DFT results

Within r2SCAN+rVV10, structurally rearranged OH-functionalized amorphous Al2O3 that has adsorbed 0.9 HCl molecules per square nanometer (1.11 nm² cell) (remark: a rebuilt layer, which a real surface needn't reach; one patch of a glass that a learned potential made) is found to have a mean Bader charge before modification of surface Al bonded to 1 Cl of the added atoms of 2.59 e, a q_Al from Bader analysis, averaged over surface Al with 1 bonded added Cl, after modification of 2.58 e, an initial mean bond distance to back-bonded O neighbors, intact bonds, for surface Al that takes up 1 added Cl of 1.921 Å and a post-modification average Al–O back-bond distance (unbroken bonds) at surface Al sites with 1 added Cl of 1.923 Å. initially bare MgO(100), after adsorbing 2.8 HF per nm² (1.41 nm² cell) was studied in r2SCAN+rVV10 (remark: a rebuilt layer, which a real surface needn't reach), where its mean Bader charge before modification of surface Mg bonded to 1 F of the added atoms equals 1.74 e, its q_Mg from Bader analysis, averaged over surface Mg with 1 bonded added F, after modification equals 1.75 e, its initial mean bond distance to back-bonded O neighbors, intact bonds, for surface Mg that takes up 1 added F equals 2.098 Å and its post-modification average Mg–O back-bond distance (unbroken bonds) at surface Mg sites with 1 added F equals 2.099 Å. Within r2SCAN+rVV10, Cu(100) + 7.9 I/nm² (adsorbed on the bare surface) (1.01 nm² cell) (remark: a rebuilt layer, which a real surface needn't reach) is found to have a ⟨q_Bader⟩ before modification, lifted surface Cu bonded to 3 added I of -0.02 e, a final mean Bader charge on lifted surface Cu with 3 bonds to added I of 0.27 e, a mean length before the modification step of the back bonds to copper that remain intact, at a lifted surface copper atom bonded to 3 of the added iodine atoms of 2.517 Å and a mean interatomic distance r(Cu–Cu) in the intact back bonds once the surface is modified, for a lifted surface Cu with 3 added I attached of 2.501 Å. F-substituted bixbyite In2O3(111) (initially bare, 0.6 O nm⁻² replaced, 2 F for each) (1.78 nm² cell) was studied in r2SCAN+rVV10, where its mean Bader charge before modification of surface In bonded to 1 F of the added atoms equals 1.93 e, its q_In from Bader analysis, averaged over surface In with 1 bonded added F, after modification equals 1.97 e, its initial mean bond distance to back-bonded O neighbors, intact bonds, for surface In that takes up 1 added F equals 2.204 Å and its post-modification average In–O back-bond distance (unbroken bonds) at surface In sites with 1 added F equals 2.184 Å. initially bare Al(110), after adsorbing 17.8 F per nm² (0.90 nm² cell) was studied in r2SCAN+rVV10 (remark: a rebuilt layer, which a real surface needn't reach), where its mean Bader charge before modification of surface Al bonded to 2 F of the added atoms equals -0.07 e, its ⟨d(Al–Al)⟩ of the intact back bonds before modification for surface Al bonded to 2 of the added F atoms equals 2.794 Å and its mean Al–Al back-bond length after modification, intact back bonds of surface Al bonded to 2 added F equals 2.826 Å. Within r2SCAN+rVV10, pristine AlN(10-10) after adsorption of 1.1 HBr/nm² (0.93 nm² cell) is found to have a mean Bader charge before modification of surface Al bonded to 1 Br of the added atoms of 2.43 e, a q_Al from Bader analysis, averaged over surface Al with 1 bonded added Br, after modification of 2.48 e, an initial mean bond distance to back-bonded N neighbors, intact bonds, for surface Al that takes up 1 added Br of 1.810 Å and a post-modification average Al–N back-bond distance (unbroken bonds) at surface Al sites with 1 added Br of 1.886 Å. Within r2SCAN+rVV10, 1L MoS2, fluorine-for-sulfur substitution, 1.4 atoms/nm² (1.40 nm² cell) is found to have a mean Bader charge before modification of surface Mo bonded to 1 F of the added atoms of 1.33 e, a q_Mo from Bader analysis, averaged over surface Mo with 1 bonded added F, after modification of 1.35 e, an initial mean bond distance to back-bonded S neighbors, intact bonds, for surface Mo that takes up 1 added F of 2.403 Å and a post-modification average Mo–S back-bond distance (unbroken bonds) at surface Mo sites with 1 added F of 2.387 Å. Within r2SCAN+rVV10, HBr/Ge(100) at a coverage of 0.8 HBr per nm², starting from the clean p(2×2) buckled-dimer surface (1.28 nm² cell) is found to have a mean Bader charge before modification of surface Ge bonded to 1 Br of the added atoms of 0.10 e, a q_Ge from Bader analysis, averaged over surface Ge with 1 bonded added Br, after modification of 0.35 e, a ⟨d(Ge–Ge)⟩ of the intact back bonds before modification for surface Ge bonded to 1 of the added Br atoms of 2.530 Å and a mean Ge–Ge back-bond length after modification, intact back bonds of surface Ge bonded to 1 added Br of 2.476 Å.